DFT results

Formula, Space group, Theory, Ratio of absorption cross-section to particle volume for a small sphere suspended in water at wavelengths of 400 to 700 nm [μm²/μm³], Ratio of absorption cross-section to particle volume for a small sphere suspended in water at wavelengths of 700 to 1350 nm [μm²/μm³]
EuAg, Pnma, DFT-r2SCAN, 33, 6.4